DFT results

Sb$_{2}$S$_{3}$(101) deposited on Si(100), coincidence cell 4 | r2SCAN+rVV10 with HSE06 band edges | valence offset (film less substrate): -0.466 eV | conduction offset (film less substrate): 0.203 eV
F-doped Cu at 650 K | DFT (r2SCAN) | free energy of segregation to grain boundaries: -0.923 eV | segregation energy at the deepest site: -1.23 eV | volume added per dissolved atom: 0.606 Å³